HSE06+D3(BJ) gives AsSb [C2/m, No. 12] (remark: doubtful: it includes the strain energy of another functional's geometry) an E_f of 0.03 eV/atom.